Simulation summary

hybrid DFT (HSE06) gives a 2D slab of Zr3TiTe8 (zirconium titanium telluride) a theoretical gap between filled and empty levels of 0.000 eV.